| Crystal | Space group | System | Theory | Remark | Energy of formation [eV] |
|---|---|---|---|---|---|
| trigonal ordered In₀.₇₅Al₀.₂₅Sb | #156 | neutral antisite indium on the aluminum sublattice (InAl), 32-atom simulation cell, with respect to the elemental phases | MS1 | doubtful: it includes the strain energy of another functional's geometry | 0.1 |
| Co3NiP4 | Pm | neutral Ni vacancy, 32-atom cell, from the pure elements | DFT-LDA | doubtful: it includes the strain energy of another functional's geometry | 1.5 |
| triclinic Sn₂CuAu | #1 | neutral tin self-interstitial (Snᵢ), 24-atom simulation cell, with respect to the elemental phases | GGA-PBEsol | - | 1.2 |
| rhombohedral Cu₂NiBa | #160 | neutral nickel vacancy defect (VNi), 32-atom simulation cell, with respect to the elemental phases | SOGGA | doubtful: it includes the strain energy of another functional's geometry | 0.7 |
| tetragonal AgPdSc₂ | #123 | neutral antisite scandium on the silver sublattice (ScAg), 32-atom simulation cell, with respect to the elemental phases | r²SCAN+D3(BJ)-ATM | - | 1.2 |
| tetragonal In₂CuPt₉ | #123 | neutral interstitial carbon atom (Cᵢ), 24-atom simulation cell, with respect to the elemental phases | HSE06 hybrid DFT | doubtful: it includes the strain energy of another functional's geometry | 1.0 |
| Hf3Zr3NbN8 | R-3m | neutral Hf interstitial, 30-atom cell, from the pure elements | r2SCAN meta-GGA | doubtful | -3.0 |
| tetragonal AgLa₂Sr | #99 | neutral strontium vacancy defect (VSr), 32-atom simulation cell, with respect to the elemental phases | r²SCAN+SOC | - | 1.2 |
| TiGeO4 | Cm | neutral O vacancy (site 1 of 8), 36-atom cell, from the pure elements | DFT-LDA | doubtful: it includes the strain energy of another functional's geometry | 4.5 |
| tetragonal Ga₄Au₃La₂Mg | #115 | neutral gallium vacancy defect (VGa) (site 3 of 3), 30-atom simulation cell, with respect to the elemental phases | HSE06 hybrid DFT | doubtful: it includes the strain energy of another functional's geometry | 1.4 |
| trigonal Sn₂Hf₂S₃Se₅ | #156 | neutral hafnium self-interstitial (Hfᵢ), 36-atom simulation cell, with respect to the elemental phases | PET-OMAD-S+D3(BJ) (machine-learned potential) | - | -3.0 |
| hexagonal MoNbS₂Se₂ | #187 | neutral selenium vacancy defect (VSe), 24-atom simulation cell, with respect to the elemental phases | r²SCAN+rVV10 | doubtful: it includes the strain energy of another functional's geometry | 3.1 |
| Bi5SbS3Te6 | - | neutral S vacancy (site 1 of 3) in a sheet, 30-atom cell, from the pure elements | r²SCAN+D3(BJ)-ATM | doubtful: it includes the strain energy of another functional's geometry | 1.7 |
| orthorhombic CuMgO₂ | #67 | neutral oxygen vacancy defect (VO) (6-fold site), 32-atom simulation cell, with respect to the elemental phases | DFT-LDA | doubtful: it includes the strain energy of another functional's geometry | 4.3 |
| triclinic Ta₂Cr₂C₃ | #2 | neutral interstitial helium atom (Heᵢ), 35-atom simulation cell, with respect to the elemental phases | HSE06 hybrid DFT | doubtful: it includes the strain energy of another functional's geometry | 3.6 |
| cubic SnCu₅ | #216 | neutral copper vacancy defect (VCu) (6-fold site), 24-atom cell, Cu-rich growth conditions | r2SCAN meta-GGA | - | 0.7 |
| BSe | - | neutral selenium vacancy defect (VSe) in a sheet, 36-atom cell, B-rich growth conditions | TM | doubtful: it includes the strain energy of another functional's geometry | 4.0 |
| tetragonal ZnTa₈ | #139 | neutral tantalum vacancy defect (VTa) (next to 12 Ta and 2 Zn), 27-atom cell, Zn-rich growth conditions | HSE06 hybrid DFT | doubtful: it includes the strain energy of another functional's geometry | 3.4 |
| Ti5Ru6Al | Immm | neutral H interstitial, 24-atom cell, from the pure elements | PET-MAD-S 1.6 (machine-learned potential) | - | 0.2 |
| tetragonal Au₂Pd₃Pt | #123 | neutral antisite palladium on the gold sublattice (PdAu), 24-atom simulation cell, with respect to the elemental phases | r2SCAN meta-GGA | - | 0.1 |
| hexagonal Rh₆MgSiAs₃ | #187 | neutral antisite magnesium on the arsenic sublattice (MgAs), 33-atom simulation cell, with respect to the elemental phases | PET-MAD-S 1.6 (machine-learned potential) | - | 1.1 |
| Hf3Zr2C2N3 | I4mm | neutral N vacancy (site 3 of 3), 50-atom cell, from the pure elements | MACE-MPA-0 (machine-learned potential) | - | 3.7 |
| RhNi5In3Sn3 | Pmm2 | neutral In vacancy (next to 3 In and 6 Ni), 24-atom cell, from the pure elements | r²SCAN+rVV10 | doubtful: it includes the strain energy of another functional's geometry | 2.2 |
| cubic SnMoNb₆ | #200 | neutral antisite niobium on the molybdenum sublattice (NbMo), 32-atom simulation cell, with respect to the elemental phases | r2SCAN meta-GGA | - | 0.0 |
| rhombohedral ordered Ga₀.₅Al₀.₅Bi | #160 | neutral bismuth vacancy defect (VBi) (next to 3 Al and 1 Ga), 28-atom simulation cell, with respect to the elemental phases | r2SCAN meta-GGA | - | 2.8 |
| tetragonal RhMg₂ | #139 | neutral magnesium vacancy defect (VMg), 27-atom cell, Mg-rich growth conditions | r2SCAN meta-GGA | doubtful | 2.4 |
| trigonal Al₃CuAu₂Hf₃ | #157 | neutral aluminum vacancy defect (VAl), 27-atom simulation cell, with respect to the elemental phases | r²SCAN+SOC | doubtful: it includes the strain energy of another functional's geometry | 2.4 |
| tetragonal Ga₂Zn₃Ge₃N₈ | #81 | neutral germanium vacancy defect (VGe) (site 2 of 2), 32-atom simulation cell, with respect to the elemental phases | r²SCAN+D3(BJ) | - | 7.8 |
| triclinic Sn₄GeSSe₉ | #1 | neutral selenium self-interstitial (Seᵢ), 30-atom simulation cell, with respect to the elemental phases | HSE06+D3(BJ) | doubtful: it includes the strain energy of another functional's geometry | 1.4 |
| tetragonal Cu₄La₅P₄O₄Cl₂ | #139 | neutral antisite phosphorus on the chlorine sublattice (PCl), 38-atom simulation cell, with respect to the elemental phases | r2SCAN meta-GGA | doubtful: a missing or small moment may come from starting with too little spin, or none | 6.0 |
| orthorhombic IrMgP | #62 | neutral interstitial hydrogen atom (Hᵢ), 24-atom simulation cell, with respect to the elemental phases | r²SCAN+SOC | doubtful: it includes the strain energy of another functional's geometry | 0.8 |
| tetragonal Y₈Ge₅S | #82 | neutral germanium vacancy defect (VGe) (site 1 of 2), 28-atom simulation cell, with respect to the elemental phases | r2SCAN meta-GGA | - | 3.1 |